Simulation summary

trigonal KBa2Nb3O9 in P-3m1 | DFT (r2SCAN) | incompressibility 189 GPa
rhombohedral Li6AuSn in R-3m | r2SCAN+rVV10 | formation enthalpy -0.39 eV atom⁻¹
triclinic BiTaO4 in P-1, C interstitial (C_i) | r2SCAN, against HSE06's band edges | donor ionisation energy (EC − ED) 1.41 eV | acceptor level above the VBM 2.77 eV | deepest defect level measured from the nearest band edge 1.59 eV
orthorhombic ZrSnTe4 in Cmc2_1 | hybrid DFT (HSE06) | calculated min. direct gap 0.84 eV | calculated band gap with SOC 0.64 eV
hexagonal PrPd3Au2 in P6/mmm | DFT (r2SCAN) (remark: 4f levels left out) | calculated band-gap energy 0.00 eV
rhombohedral BiAs in R3m | rev-vdW-DF2 | atomic volume 28.3 Å3/atom
hexagonal GdNiIn in P-62m | DFT (r2SCAN) | shear modulus μ 38 GPa | elastic modulus (E) 99 GPa
monoclinic Y2PtZn in P2_1/m | DFT (r2SCAN) | incompressibility 82 GPa